Computed values

bare anatase TiO2(001), etch step *TiCl3 + HCl(g) → *TiCl3-Cl + H (on 1 Cl) (HCl splitting its H-Cl bond; once the site has reacted with 3 HCl), 1.28 nm² cell
functional: r2SCAN+rVV10
remark: other bonds change too; the product isn't quite the equation's; the surface is metastable, as it has a lower form
zero-point correction to the reaction energy (from the separated reactants to the product): 0.06 eV